Computed values

Rb3CuCl5 (space group #72) | r2SCAN+rVV10 | b-axis hole effective mass 2.7 m0 | hole mass parallel to the c-axis 3.5 m0 | a-axis hole effective mass 34 m0